Simulation summary

crystal, case, method, remark, free-surface segregation energy from a substitutional site in bulk CoSi2 (negative if bound) (solute on the CoSi2 fracture surface) [eV]
Sb_Si at the CoSi2(111)/Ti(0001) coincidence interface (Si-terminated CoSi2), "A = 0.86 nm² per solute, coincidence lattice of 7:12 surface meshes, azimuthal rotation 10.9°, Ti strained by -2.2% and -2.2%", r²SCAN, "not checked against measurements; an idealized interface, with no sites tried inside the Ti; the partner has distorted; the fracture surfaces are metastable; the host has moments that may be an artifact; the interface was relaxed in a higher electronic state; the conductor would break within itself first", -2.37